Computed values

Formula	Case	Method	Remark	Result
Ta-for-Ni substitution in amorphous Ni50Zr50	avg. over sites	r2SCAN meta-GGA	not checked against measurements; a learned potential made the glass; only 1 site gave a value; sites were chosen for an easy hop of the host's atom	attractive interaction energy with a neighbouring Ni vacancy (negative if repulsive) -0.06 eV; migration energy for exchange with a neighbouring Ni vacancy 0.32 eV
amorphous GaZnO_x (Ga/Zn = 2/1)	Ga atom (bonded to 4 O at 1.82 to 1.89 Å), non-defective cell, melt-quench realization 8	r2SCAN meta-GGA	such values missed their lab check; a learned potential made the glass	⁷¹Ga quadrupolar coupling constant C_Q 17.8 MHz; quadrupolar asymmetry 0.31